Calculated properties

We ran HSE06 on the (11-20) face of Ba2AuCuAs2 in No. 187 (8.8 Å film) and found that its calculated band gap is 1.03 eV. We ran r2SCAN on the (001) face of MnGaGe in No. 139 (23.0 Å film) and found that its calculated band gap is 0.00 eV. When the (010) surface of InAlBP3 in Imm2 (9.2 Å film) is calculated with HSEsol (remark: doubtful: the gap is so narrow that the bands may be crossed or inverted), the calculated band gap is 0.13 eV. We ran HSE06 on a (100) film of Y5P4S (about 9 Å thick ({310} on the underlying cubic axes), with In for the outermost Y) and found that its calculated band gap is 0.00 eV. We ran PBEsol on Sr2Pd2SiGe5 in No. 38 and found that its calculated band gap is 0.00 eV. We ran HSE06 on CdZn2STe2 in Cm and found that its calculated band gap is 1.56 eV. We ran r2SCAN on the (010) face of Mg2Zn2Se3Te in No. 8 (8.3 Å film) and found that its calculated band gap is 2.81 eV. When Ga4S4TeSe in No. 44 is calculated with HSE06, the calculated band gap is 3.08 eV.